We ran r²SCAN, for the best-conducting or the mean polarisation on Hg2TeF5 [Cm] and found that its interband onset energy (interband ε₂ = 1, best-conducting or average polarisation) is 5.34 eV and its lowest plasmon excitation energy (polarization-averaged or polarized along the best-conducting direction) is 3.25 eV.

When CaZrTiN3 [P3m1] is calculated with r²SCAN+rVV10, for the best-conducting or the mean polarisation, the interband onset energy (interband ε₂ = 1, best-conducting or average polarisation) is 0.58 eV.

We ran r²SCAN, for the best-conducting or the mean polarisation on Ca3NdO4 [R-3m] and found that its interband onset energy (interband ε₂ = 1, best-conducting or average polarisation) is 2.02 eV and its lowest plasmon excitation energy (polarization-averaged or polarized along the best-conducting direction) is 1.96 eV.

When SrAlSi [P-6m2] is calculated with r²SCAN, for the best-conducting or the mean polarisation, the interband onset energy (interband ε₂ = 1, best-conducting or average polarisation) is 0.80 eV.

We ran r²SCAN+rVV10, for the best-conducting or the mean polarisation on rock salt indium(II) selenide [Fm-3m] and found that its interband onset energy (interband ε₂ = 1, best-conducting or average polarisation) is 2.38 eV and its lowest plasmon excitation energy (polarization-averaged or polarized along the best-conducting direction) is 1.94 eV.

We ran r²SCAN, for the best-conducting or the mean polarisation on In2Ga3O7 [P63/mmc] and found that its interband onset energy (interband ε₂ = 1, best-conducting or average polarisation) is 5.26 eV and its lowest plasmon excitation energy (polarization-averaged or polarized along the best-conducting direction) is 1.89 eV.

We ran r²SCAN+D4, for the best-conducting or the mean polarisation on Y2Hg9Ge4F24 [P-3] and found that its interband onset energy (interband ε₂ = 1, best-conducting or average polarisation) is 0.69 eV.

When Mg2HfZr3N6 [P63/mmc] is calculated with r²SCAN, for the best-conducting or the mean polarisation, the interband onset energy (interband ε₂ = 1, best-conducting or average polarisation) is 1.00 eV.

When GaHfN2 [P3m1] is calculated with r²SCAN+rVV10, for the best-conducting or the mean polarisation, the interband onset energy (interband ε₂ = 1, best-conducting or average polarisation) is 0.80 eV and the lowest plasmon excitation energy (polarization-averaged or polarized along the best-conducting direction) is 2.59 eV.

When Tl2HgCdO4 [P4/mmm] is calculated with r²SCAN, for the best-conducting or the mean polarisation, the interband onset energy (interband ε₂ = 1, best-conducting or average polarisation) is 1.24 eV and the lowest plasmon excitation energy (polarization-averaged or polarized along the best-conducting direction) is 2.09 eV.

We ran r²SCAN, for the best-conducting or the mean polarisation on NbWO2Cl4 [Cm] and found that its interband onset energy (interband ε₂ = 1, best-conducting or average polarisation) is 3.32 eV and its lowest plasmon excitation energy (polarization-averaged or polarized along the best-conducting direction) is 1.97 eV.

We ran r²SCAN, for the best-conducting or the mean polarisation on YSc2O4 [Cmcm] and found that its interband onset energy (interband ε₂ = 1, best-conducting or average polarisation) is 0.49 eV and its lowest plasmon excitation energy (polarization-averaged or polarized along the best-conducting direction) is 2.25 eV.